Calculations on hexagonal MoSi2N4 [P63/mmc] with G0W0@r2SCAN yield a computed direct–fundamental quasiparticle gap difference (G₀W₀, electron–hole interaction neglected) of 0.38 eV.
Calculations on tetragonal NaPt6Zn5 [I4/mmm] with DFT (r2SCAN) yield an atomic volume of 15 Å3/atom.
With DFT (r2SCAN), we obtain for MnZnSb [P21/m] an atomic volume of 19 Å3/atom.
With r2SCAN+U, we obtain for Ca2CoOsO6 [P21/c] an atomic volume of 11 Å3/atom.
Calculations on cubic Li2EuSn [Fm-3m] with r2SCAN+rVV10 yield a G of 30.5 GPa and a Young's modulus of 71.7 GPa.
Calculations on hexagonal AuInO2 [P63/mmc] with r2SCAN+rVV10 yield a K_0 of 146 GPa.
With DFT-PBE, we obtain for trigonal NaGd3N2F4 [P-3m1] a ΔE_f of -2.7 eV per atom.
Calculations on tetragonal HfVSi [P4/nmm] with DFT (r2SCAN) yield an atomic volume of 16 Å3/atom.
With DFT (r2SCAN), we obtain for orthorhombic PdSiS [Pca21] an atomic volume of 16 Å3/atom.
Calculations on hexagonal LaCo3B2 [P6/mmm] (non-spin-polarized) with DFT (r2SCAN) yield a ρ of 8.28 g/cm³, a cohesive energy of the solid of 5.32 eV per atom and a density of states at the Fermi energy of 0.66 per eV per atom.
With DFT (r2SCAN), we obtain for elpasolite K2NaCrF6 a magnetisation μ_0M computed with the r²SCAN functional of 0.25 T.
With DFT-PBE, we obtain for orthorhombic CsTaS3 [Cmc21] an atomic volume of 30 Å3/atom.